Simulation summary

We ran DD-PBE0 on HSE06 geometries on the O(i)–O(i) center in hexagonal La2O3 (charge state -1, total spin 1/2, approximate point group C1) (remark: this charge is never the stable one) and found that its sum of La atomic spin populations is -0.01 electrons and its sum of O atomic spin populations is 1.01 electrons.